Simulation summary

Q: What does PET-OMat-S (machine-learned potential) give for Ge2STe [P4/mmm]?
A: The volume is 24.0 Å^3/atom.

Task: estimate the r²SCAN result for Sn5Ge3O8 [Imm2] (+2.25% biaxial strain in the (001) plane) (remark: doubtful).
Answer: hole eff. mass (directional harmonic avg.) 1.468 mₑ

Task: estimate the GGA-PBE result for famatinite-type Cu3AsSe4 ((100) biaxial strain, ε = +0.75%).
Answer: unit-cell parameter c 11.28 Å, mass density 5.397 g/cm^3, mean nearest-neighbour distance 2.426 Å, distance from selenium to the closest atom in its first coordination shell 2.411 Å, longest Se bond length in the first coordination shell 2.510 Å and strain component in the direction normal to (100) -0.942 %
When unstrained Cu3AsSe4 (I-42m) is measured, the density is 5.61 g/cm³. When unstrained Cu3AsSe4 (tetragonal, sphalerite-like, I-42m) is measured, a = 5.57, c = 10.957 Å.

Task: estimate the GGA-PBE result for Pt5Ni3Ge2Si6 [Pm] (+1.2% uniaxial strain along [100]).
Answer: cell length a 5.609 Å, lattice parameter b 3.514 Å, unit-cell parameter c 11.86 Å, mass density 10.41 g/cm^3, mean nearest-neighbour distance 2.389 Å and distance from platinum to the closest atom in its first coordination shell 2.401 Å

Task: estimate the GW (G0W0 from PBE) result for ordered Si0.75Sn0.25 [P-4m2] ((001) biaxial strain, ε = -1.6%).
Answer: computed minimum direct energy gap 0.959 eV

Q: What does GGA-PBE give for NbZr2N3 [P-3m1]?
A: The mean density of states in a window of roughly ±0.2 eV centred on E_F is 0.385 states/eV per atom.

Q: What does GGA-PBE give for Nb2O5 (niobia) [I4/mmm]?
A: The computed band gap E_g is 1.06 eV.
Experiment gives Nb2O5 (phase not stated) a band gap of 3.4 eV (approximate).

Q: What does GGA-PBEsol give for GeTi2O6 [C2]?
A: The ε(0) is 7.2.